DFT results

r²SCAN predicts that NbRuMo₂ (P4/mmm) has a mass per unit volume of 10.21 g/cm3, an avg. NN distance rNN of 2.731 Å, a unit cell dimension a of 4.474 Å, a lattice parameter c of 3.135 Å and a ⟨d⟩ from the Ru site to its 8 NNs of 2.731 Å.
r²SCAN gives SrCaPt₂Ga₄ (Amm2) a mass per unit volume of 8.048 g/cm3, an avg. NN distance rNN of 2.680 Å, a unit cell dimension a of 7.256 Å, a cell parameter along the b axis of 4.200 Å, a lattice parameter c of 10.79 Å and a ⟨d⟩ from the Ca site to its 13 NNs of 3.288 Å.
r²SCAN predicts that La₂C (P3̄m1) has a mass per unit volume of 5.751 g/cm3, an avg. NN distance rNN of 2.598 Å, a unit cell dimension a of 3.735 Å, a lattice parameter c of 6.927 Å and a ⟨d⟩ from the La site to its 3 NNs of 2.598 Å.
HSE gives SrFe₂S₄ (I4/m) a mass per unit volume of 3.264 g/cm3, an avg. NN distance rNN of 2.369 Å, a unit cell dimension a of 7.660 Å, a lattice parameter c of 5.679 Å and a ⟨d⟩ from the Sr site to its 12 NNs of 3.630 Å.
r²SCAN predicts that HgMg₃Te₂Se₂ (Cmm2) has a mass per unit volume of 4.679 g/cm3, an avg. NN distance rNN of 2.661 Å, a unit cell dimension a of 8.844 Å, a cell parameter along the b axis of 8.853 Å, a lattice parameter c of 6.226 Å and a Se–neighbour distance averaged over the 4 closest atoms of 2.638 Å.
r²SCAN gives TiTaVRh (F4̄3m) a mass per unit volume of 10.53 g/cm3, an avg. NN distance rNN of 2.696 Å, a unit cell dimension a of 6.227 Å and a ⟨d⟩ from the V site to its 8 NNs of 2.696 Å.
r²SCAN gives ordered CdSe₀.₅Te₀.₅ (P3m1) a mass per unit volume of 5.592 g/cm3, an avg. NN distance rNN of 2.706 Å, a unit cell dimension a of 4.488 Å, a lattice parameter c of 7.344 Å and a ⟨d⟩ from the Cd site to its 4 NNs of 2.753 Å.
r²SCAN predicts that Zr₂HfC₂N (P3̄m1) has a mass per unit volume of 8.792 g/cm3, an avg. NN distance rNN of 2.310 Å, a unit cell dimension a of 3.288 Å, a lattice parameter c of 8.046 Å and a ⟨d⟩ from the Hf site to its 6 NNs of 2.333 Å.
r²SCAN predicts that Y2PdCd (P4/mmm) has a mass per unit volume of 6.942 g/cm3, an avg. NN distance rNN of 3.087 Å, a unit cell dimension a of 3.566 Å, a lattice parameter c of 7.461 Å and a ⟨d⟩ from the Cd site to its 8 NNs of 3.245 Å.
r²SCAN gives Ag₂HgPbS₂Se₂ (Fmm2) a mass per unit volume of 6.463 g/cm3, an avg. NN distance rNN of 2.566 Å, a unit cell dimension a of 8.337 Å, a cell parameter along the b axis of 8.578 Å, a lattice parameter c of 12.15 Å and a ⟨d⟩ from the Pb site to its 4 NNs of 2.623 Å.
r²SCAN gives MoB₃ (R3̄m) a mass per unit volume of 5.828 g/cm3, an avg. NN distance rNN of 1.871 Å, a unit cell dimension a of 5.205 Å, a lattice parameter c of 9.353 Å and a ⟨d⟩ from the Mo site to its 12 NNs of 2.334 Å.
r²SCAN gives FeNi₃ (I4/mmm) a mass per unit volume of 8.882 g/cm3, an avg. NN distance rNN of 2.483 Å, a unit cell dimension a of 3.515 Å, a lattice parameter c of 7.017 Å and a ⟨d⟩ from the Ni site to its 12 NNs of 2.484 Å.
GGA-PBEsol gives Hf2Si2TeSe (P4mm) a mass per unit volume of 8.879 g/cm3, an avg. NN distance rNN of 2.694 Å, a unit cell dimension a of 3.588 Å, a lattice parameter c of 9.001 Å and a ⟨d⟩ from the Hf site to its 8 NNs of 2.783 Å.
r2SCAN+rVV10 gives Pb₃Sn₃Se₂S₄ (P1) a mass per unit volume of 6.447 g/cm3, an avg. NN distance rNN of 2.778 Å, a unit cell dimension a of 7.059 Å, a cell parameter along the b axis of 7.060 Å, a lattice parameter c of 7.902 Å and a Se–neighbour distance averaged over the 3 closest atoms of 2.877 Å.
r²SCAN gives Nb₂VAu (Ama2) a mass per unit volume of 10.72 g/cm3, an avg. NN distance rNN of 2.617 Å, a unit cell dimension a of 5.148 Å, a cell parameter along the b axis of 7.235 Å, a lattice parameter c of 7.212 Å and a ⟨d⟩ from the Au site to its 12 NNs of 2.863 Å.
r2SCAN+rVV10 predicts that CuZnSb (Cmcm) has a mass per unit volume of 7.299 g/cm3, an avg. NN distance rNN of 2.602 Å, a unit cell dimension a of 3.086 Å, a cell parameter along the b axis of 18.69 Å, a lattice parameter c of 3.955 Å and a ⟨d⟩ from the Sb site to its 6 NNs of 2.863 Å.
GGA-PBEsol predicts that EuAs₂O₄I (P4/mmm) has a mass per unit volume of 6.543 g/cm3, an avg. NN distance rNN of 2.249 Å, a unit cell dimension a of 3.679 Å, a lattice parameter c of 9.238 Å and a ⟨d⟩ from the As site to its 4 NNs of 2.029 Å.
r²SCAN gives Y₅Si₂O₁₂ (C2/m) a mass per unit volume of 4.985 g/cm3, an avg. NN distance rNN of 2.011 Å, a unit cell dimension a of 12.06 Å, a cell parameter along the b axis of 5.582 Å, a lattice parameter c of 7.172 Å and an interaxial angle β in the conventional cell of 107.1 degrees.
GGA-PBEsol predicts that Nb₅In (P6̄2m) has a mass per unit volume of 8.757 g/cm3, an avg. NN distance rNN of 2.922 Å, a unit cell dimension a of 5.085 Å, a lattice parameter c of 4.906 Å and a ⟨d⟩ from the Nb site to its 12 NNs of 2.957 Å.
r2SCAN+D3(BJ) predicts that ZnTe (P3̄m1) has a mass per unit volume of 5.694 g/cm3, an avg. NN distance rNN of 2.643 Å, a unit cell dimension a of 4.266 Å and a ⟨d⟩ from the Zn site to its 7 NNs of 2.842 Å. When ZnTe (F-43m) is measured, the density is 5.636 g/cm³ (300 K).
HSE gives LaInSeS (Pm) a mass per unit volume of 5.940 g/cm3, an avg. NN distance rNN of 2.757 Å, a unit cell dimension a of 4.147 Å, a cell parameter along the b axis of 4.388 Å, a lattice parameter c of 5.927 Å and an interaxial angle β in the conventional cell of 109.0 degrees.
r²SCAN gives K₂LiScI₅Br (Cm) a mass per unit volume of 3.807 g/cm3, an avg. NN distance rNN of 2.946 Å, a unit cell dimension a of 10.91 Å, a cell parameter along the b axis of 12.00 Å, a lattice parameter c of 7.813 Å and an interaxial angle β in the conventional cell of 133.9 degrees.
GGA-PBEsol predicts that Cd₂ZnS₂Te (P3m1) has a mass per unit volume of 5.174 g/cm3, an avg. NN distance rNN of 2.512 Å, a unit cell dimension a of 4.146 Å, a lattice parameter c of 10.39 Å and a ⟨d⟩ from the Zn site to its 4 NNs of 2.506 Å.
r²SCAN gives NaCdPTe₄ (I4̄) a mass per unit volume of 4.208 g/cm3, an avg. NN distance rNN of 2.607 Å, a unit cell dimension a of 7.226 Å, a lattice parameter c of 10.23 Å and an average first-shell bond length around the Te site of 2.468 Å.
HSE gives CsCuSe (Cmcm) a mass per unit volume of 3.483 g/cm3, an avg. NN distance rNN of 2.714 Å, a unit cell dimension a of 7.202 Å, a lattice parameter c of 5.822 Å and a ⟨d⟩ from the Se site to its 2 NNs of 2.276 Å.
GGA-PBEsol predicts that CsNaCaH₄ (I4mm) has a mass per unit volume of 2.446 g/cm3, an avg. NN distance rNN of 2.366 Å, a unit cell dimension a of 4.388 Å, a lattice parameter c of 14.10 Å and a ⟨d⟩ from the Na site to its 9 NNs of 2.943 Å.
r²SCAN gives SiGe₂ (Pnnm) a mass per unit volume of 5.297 g/cm3, an avg. NN distance rNN of 2.499 Å, a unit cell dimension a of 5.734 Å, a cell parameter along the b axis of 6.411 Å, a lattice parameter c of 2.957 Å and a ⟨d⟩ from the Si site to its 6 NNs of 2.574 Å.
r²SCAN predicts that In4Cu4BiSb3 (P-43m) has a mass per unit volume of 7.909 g/cm3, an avg. NN distance rNN of 2.777 Å, a unit cell dimension a of 6.466 Å and a ⟨d⟩ from the Cu site to its 8 NNs of 2.801 Å.
r²SCAN predicts that Fe₆ZnGe (P4/mmm) has a mass per unit volume of 8.172 g/cm3, an avg. NN distance rNN of 2.567 Å, a unit cell dimension a of 3.641 Å, a lattice parameter c of 7.252 Å and a ⟨d⟩ from the Zn site to its 12 NNs of 2.568 Å.
r²SCAN predicts that Sr5In (R32) has a mass per unit volume of 3.282 g/cm3, an avg. NN distance rNN of 3.958 Å, a unit cell dimension a of 7.010 Å, a lattice parameter c of 19.72 Å and a ⟨d⟩ from the In site to its 12 NNs of 4.019 Å.
r²SCAN gives SrCaSF2 (P4/mmm) (2 + 2 superlattice) a mass per unit volume of 3.661 g/cm3, an avg. NN distance rNN of 2.510 Å, a unit cell dimension a of 3.795 Å, a lattice parameter c of 12.45 Å, a Ca–neighbour distance averaged over the 4 closest atoms of 2.316 Å and a Sr–neighbour distance averaged over the 4 closest atoms of 2.424 Å.
GGA-PBEsol gives B33 HfPt (Cmcm) a mass per unit volume of 16.93 g/cm3, an avg. NN distance rNN of 2.722 Å, a unit cell dimension a of 3.351 Å, a cell parameter along the b axis of 10.24 Å, a lattice parameter c of 4.269 Å and a ⟨d⟩ from the Hf site to its 9 NNs of 2.926 Å.